{"formula": "MoRu3Ge4", "sg": "R3", "xc": "SCAN+rVV10", "density of states within about 0.4 eV of the Fermi energy [states/eV per atom]": 0.600}
{"formula": "RuMoNb2", "sg": "Fm-3m, cubic", "case": "substitutional Pb on the Mo site (PbMo), sublattice concentration 1/8", "xc": "HSE", "density of states within about 0.4 eV of the Fermi energy [states/eV per atom]": 0.423}
{"formula": "Zr2NiAl8", "sg": "P4/mmm", "case": "neutral Al vacancy (site 2 of 3), 33-atom cell", "xc": "DFT-LDA", "density of states within about 0.4 eV of the Fermi energy [states/eV per atom]": 0.353}
{"formula": "PtB", "sg": "Fmmm, orthorhombic", "xc": "HSE", "density of states within about 0.4 eV of the Fermi energy [states/eV per atom]": 0.083}
{"formula": "CuLa2Si2", "sg": "C2/m, monoclinic", "xc": "GGA-PBEsol", "density of states within about 0.4 eV of the Fermi energy [states/eV per atom]": 0.621}
{"formula": "PtMoTiTa", "sg": "I4/mmm, tetragonal", "xc": "GGA-PBEsol", "density of states within about 0.4 eV of the Fermi energy [states/eV per atom]": 0.717, "isotropic shear modulus μ (Hill approximation) [GPa]": 79.78, "Young's modulus E in the Hill approximation [GPa]": 214.3, "maximum zone-centre phonon frequency ω_max of the modelled cell [cm⁻¹]": 290.5, "ΔE_mix vs. P4/mmm Ti2MoPt and P4/mmm Ta2MoPt [meV per atom]": -19.72, "Poisson's ratio (Hill)": 0.344}
{"formula": "Pt3RhSc3", "sg": "R-3, rhombohedral", "case": "substitutional Zr on the Sc site (ZrSc), 8.33% Zr substitution", "xc": "HSE12s", "density of states within about 0.4 eV of the Fermi energy [states/eV per atom]": 0.397}
{"formula": "Ba2AgAuSb2", "sg": "P-6m2", "case": "Sn substituting for Sb (next to 3 Ag), 1 in 8", "xc": "MVS", "density of states within about 0.4 eV of the Fermi energy [states/eV per atom]": 0.189}
{"formula": "GaZr4Ge7", "sg": "C2, monoclinic", "case": "substitutional Ti on the Zr site (TiZr) (next to 10 Ge), sublattice concentration 1/16", "xc": "GGA-PBEsol", "density of states within about 0.4 eV of the Fermi energy [states/eV per atom]": 0.240}
{"formula": "ScMgS2", "sg": "R-3m, rhombohedral", "case": "neutral S interstitial (S_{i}), 28-atom host supercell", "xc": "GAM", "density of states within about 0.4 eV of the Fermi energy [states/eV per atom]": 0.359}
{"formula": "La3Ag5Zn6", "sg": "C2/m", "case": "neutral C interstitial, 28-atom cell", "xc": "GGA-PBEsol", "density of states within about 0.4 eV of the Fermi energy [states/eV per atom]": 0.514}
{"formula": "BiBa4Se2", "sg": "I4_1/amd, tetragonal", "case": "substitutional La on the Ba site (LaBa), sublattice concentration 1/16", "xc": "GGA-PBEsol", "density of states within about 0.4 eV of the Fermi energy [states/eV per atom]": 0.711}
{"formula": "NbSiSe", "sg": "P4/nmm, tetragonal", "xc": "DFT-LDA", "density of states within about 0.4 eV of the Fermi energy [states/eV per atom]": 0.436}
{"formula": "Fe16Al11ZnGe4", "sg": "I4mm", "xc": "r²SCAN", "density of states within about 0.4 eV of the Fermi energy [states/eV per atom]": 0.809, "spin polarization near EF [%]": -7.32, "largest local spin magnetic moment μ_spin [μB]": 2.510}
{"formula": "Ta2Be17", "sg": "R-3m, rhombohedral", "case": "neutral B in an interstitial position (B_{i}), 38-atom host supercell", "xc": "WC", "density of states within about 0.4 eV of the Fermi energy [states/eV per atom]": 0.172}
{"formula": "IrNi3La2Ge4", "sg": "P4mm, tetragonal", "case": "neutral Ir antisite on the Ni site (IrNi) (5-fold site), 30-atom host supercell", "xc": "GGA-PBEsol", "density of states within about 0.4 eV of the Fermi energy [states/eV per atom]": 0.673}